| Crystal | System | Functional | Remark | ΔE_elec of reaction [eV] | Thermodynamic driving force as ΔG of reaction at 200 °C, each gas at 1 bar [eV] | Thermodynamic driving force as ΔG of reaction at 300 °C, each gas at 1 bar [eV] | Thermodynamic driving force as ΔG of reaction at 400 °C, each gas at 1 bar [eV] |
|---|---|---|---|---|---|---|---|
| reaction MoO2F2(g) + 8/3 BH3(g) → Mo(s) + 2/3 BF3(g) + 2 BH2OH(g) + H2(g) | - | rev-vdW-DF2 | this method missed its lab check, putting depositions too far uphill | -5.21 | -4.84 | -4.81 | -4.78 |
| reaction Rh(C2H4)2(acac)(g) + 9/4 HCHO(g) → Rh(s) + 7/2 C2H4(g) + 17/4 CO(g) + 11/4 H2(g) | acac: acetylacetonate | RPBE//rev-vdW-DF2 | this method missed its lab check, putting depositions too far uphill | 3.44 | -2.44 | -3.49 | -4.53 |
| reaction Ru(acac)3(g) + 3/2 SiH4(g) → Ru(s) + 3/2 SiH3OC(CH3)(CHC(CH3)(O))(g) + 3 C2H4(g) + 3/2 CO2(g) | acac: acetylacetonate | r²SCAN+rVV10//rev-vdW-DF2 | this method missed its lab check, putting depositions too far uphill | 1.16 | -1.73 | -2.30 | -2.87 |
| reaction WOF4(g) + 4 SiH3CH3(g) → WSi2(s) + 2 SiF2(g) + CO(g) + 15/2 H2(g) + 3 CH3(g) | - | r²SCAN+rVV10//rev-vdW-DF2 | this method missed its lab check, putting depositions too far uphill | 8.09 | 2.04 | 0.97 | -0.11 |
| deposition of solid Ir from gaseous IrF₆ and CH₃CH₂I by IrF₆ + 3 CH₃CH₂I → Ir + 3 C₂H₂ + 6 HF + 3 HI, with all other species gaseous | - | r²SCAN+rVV10//rev-vdW-DF2 | this method missed its lab check, putting depositions too far uphill | 4.67 | -1.56 | -2.69 | -3.83 |
| MoSi₂(s) formation via MoCl₄(g) + 4 SiH₃Cl(g) → MoSi₂(s) + 2 SiCl₄(g) + 6 H₂(g) | - | RPBE//rev-vdW-DF2 | this method missed its lab check, putting depositions too far uphill | -3.48 | -4.54 | -4.72 | -4.91 |
| the reaction Cu(hfac)2(g) + 2 [AlCl3]2(g) + 4 H2(g) → CuAl2(s) + 2 Al(hfac)Cl2(g) + 8 HCl(g) | hfac: hexafluoroacetylacetonate | optB88-vdW//rev-vdW-DF2 | this method missed its lab check, putting depositions too far uphill | 5.76 | 3.54 | 3.09 | 2.64 |
| net deposition reaction Ni(CH₂CHCH₂)₂ (g) + 6 SiH₂Cl₂ (g) -> NiSi₂ (s) + 4 SiHCl₃ (g) + 2 CH₃CHCH₂ (g) + 3 H₂ (g) | - | optB88-vdW//rev-vdW-DF2 | this method missed its lab check, putting depositions too far uphill | -2.89 | -3.79 | -3.98 | -4.18 |
| the reaction Ta(CH3O)5(g) + 5 AlI3(g) → Ta(s) + 5 Al(CH3O)I2(g) + 5/2 I2(g) | - | optB88-vdW//rev-vdW-DF2 | this method missed its lab check, putting depositions too far uphill | 4.58 | 3.33 | 3.07 | 2.82 |
| reaction TiCpCl3(g) + 7/2 SiH4(g) → TiSi2(s) + 3/2 SiCl2(g) + 5/2 C2H4(g) + 9/2 H2(g) | - | RPBE//rev-vdW-DF2 | this method missed its lab check, putting depositions too far uphill | 2.28 | -0.22 | -0.75 | -1.28 |
| reaction CoCp(CO)2(g) + 6 SiH2Cl2(g) → CoSi2(s) + 4 SiHCl3(g) + 5/2 C2H2(g) + 2 CO(g) + 4 H2(g) | - | optB88-vdW//rev-vdW-DF2 | this method missed its lab check, putting depositions too far uphill | 5.19 | 1.41 | 0.73 | 0.03 |
| reaction 2 Ni(Me-amd)2(g) + 1/2 Si2H6(g) → Ni2Si(s) + 4 CH3CHNCH3(g) + 4 HCN(g) + 7/2 H2(g) | Me-amd: N,N'-dimethylacetamidinate | RPBE//rev-vdW-DF2 | this method missed its lab check, putting depositions too far uphill | 2.23 | -4.94 | -6.22 | -7.49 |